third intermediate in the aqueous cleavage of the Si-N bond of Si(NH2)F2-N(SiH3)2 (a cluster model of silicon nitride) by H3PO4 with H3O⁺, 3 further explicit waters, etchant at 1 mol/L, its parts already together, associative path; at this point: adduct; B3LYP-D4/C-PCM; Si–N distance to the leaving group: 1.940 angstrom
the transition state of the gas-phase reaction Si(CH3)2(N(CH3)2)2 + Si(NH2)(OSiH3)3 → Si(CH3)2(NH2)(N(CH3)2) + Si(OSiH3)3(N(CH3)2), singlet path; second reactant: a molecular model of an amino group on oxide; surface modeled: silicon oxynitride; ωB97X-D3(BJ); longer incipient Si-N bond distance: 1.97 angstrom; Si-N MBO at the longer forming bond: 0.72
first transition state in the aqueous cleavage of the Si-N bond of SiF3-N(SiH3)2 (a cluster model of silicon nitride) by H2O2 (keeping its O-O bond), 3 further explicit waters, etchant at 1 mol/L, associative path; at this point: Si-O forms; B3LYP-D4/C-PCM; Si–N distance to the leaving group: 1.690 angstrom; imag. freq. (abs. value): 119 cm-1; d(Si–O) of the forming bond: 2.332 angstrom; angle between the incoming and leaving groups at the reaction center: 87 °
the third transition state in the aqueous cleavage of the Si-N bond of Si(NHSiH3)2(NH2)-NHSiH3 (a cluster model of silicon nitride) by HF2⁻ with NH4⁺, 3 further explicit waters, etchant at 1 mol/L, its parts already together, associative path; at this point: H transfer; B3LYP-D4/C-PCM; Si–N distance to the leaving group: 1.999 angstrom; imag. freq. (abs. value): 1062 cm-1
transition state in the aqueous cleavage of the Si-N bond of Si(SiH3)3-NHSiH3 (a cluster model of silicon-rich nitride) by water (helped by H3PO4), 3 further explicit waters, etchant at 1 mol/L, direct path with no adduct; at this point: Si-O forms, Si-N breaks and H transfer; B3LYP-D4/C-PCM; Si–N distance to the leaving group: 2.477 angstrom; imag. freq. (abs. value): 258 cm-1; d(Si–O) of the forming bond: 1.866 angstrom; angle between the incoming and leaving groups at the reaction center: 179 °
first-formed intermediate of the etch step in which aqueous H$_2$PO$_4$⁻ breaks the Si-N linkage of the silicon nitride model compound Si(OH)$_2$F-NHSiH$_3$, 3 further explicit waters, etchant at 1 mol/L, associative path; at this point: adduct; B3LYP-D4/C-PCM; Si–N distance to the leaving group: 1.728 angstrom
first intermediate in the aqueous cleavage of the Si-N bond of SiCl(OH)2-NHSiH3 (a cluster model of nitride with leftover Cl) by F⁻, 3 further explicit waters, etchant at 1 mol/L, associative path; at this point: adduct; B3LYP-D4/C-PCM; Si–N distance to the leaving group: 1.714 angstrom; silicon–fluorine distance in the new bond: 1.704 angstrom; angle of the new bond relative to the bond to the leaving group: 93 °
fourth intermediate in the aqueous cleavage of the Si-N bond of Si(NH2)2F-N(SiH3)2 (a cluster model of silicon nitride) by H3PO4 with H3O⁺, 3 further explicit waters, etchant at 1 mol/L, its parts already together, associative path; at this point: adduct; B3LYP-D4/C-PCM; Si–N distance to the leaving group: 1.816 angstrom